When LaFeO3 (lanthanum iron oxide) in Pm-3m is calculated with DFT (r2SCAN), the magnetic moment is 0.8 Bohr magnetons per atom. In the lab, LaFeO3 (orthorhombic perovskite, Pnma) shows a saturation moment per atom of 0.0088 μB (single crystal, in a saturating field, weak ferromagnetic moment of canted antiferromagnet).

We ran DFT-PBEsol on CsTbS2 (cesium terbium sulfide) in R-3m and found that its highest spin moment of any atom is 5.772 μB.